[DFT-r2SCAN] MoPb2O3F4 (Cc): ΔEf = -2.36 eV atom⁻¹